Computed values

Cu adatom on Al/Cu-terminated θ-CuAl2(101), top atoms shifted to the lowest form found in the cut's own cell | DFT-PBEsol (remark: not checked against measurements; its lowest form is Cu on Al's site plus Al adatom; this form of the face wouldn't be stable in equilibrium) | effective formation energy (against the bulk, stoichiometric crystal at 300 °C): 0.18 eV
AlN(0001) with three NH2 and one NH3 per four surface Al atoms, reaction N-H* + MoO2(acac)2 → N-MoO2(acac)* + Hacac (MoO2(acac)2 = bis(acetylacetonato)dioxomolybdenum), 1.00 nm² cell | ωB97M-V//r²SCAN+rVV10 (remark: r2SCAN+rVV10 missed its lab check on barriers; a higher saddle may lie on the way; an unconfirmed saddle; crowded by its periodic images; the polar slab has an unscreened field) | activation barrier (from the adsorbed state): 1.99 eV
amorphous In-Zn oxide (In:Zn = 5:1), O atom (bonded to 2 In and 1 Zn; 3.02 Å from the defect) at an O vacancy holding two H (charge +2; as one H on metal and a hydroxyl; the missing O was bonded to 4 In and 1 Zn; nearest metals Zn at 2.0 Å, In at 2.3 Å, In at 2.6 Å, In at 2.7 Å and In at 2.8 Å) | DFT (r2SCAN) (remark: such values missed their lab check; a learned potential made the glass) | quadrupole coupling C_Q of ¹⁷O: 4.95 MHz | field-gradient asymmetry η: 0.46
ruthenium metal (Fm-3m), in tension along [100], other stresses relaxed | DFT (r2SCAN) (remark: past the first instability in r2SCAN) | stiffness of the softest long-wavelength acoustic wave (at 7.5% tensile strain): 123.0 GPa | stiffness of the softest long-wavelength acoustic wave (at 12.5% tensile strain): 114.0 GPa | stiffness of the softest long-wavelength acoustic wave (at 20% tensile strain): 41.7 GPa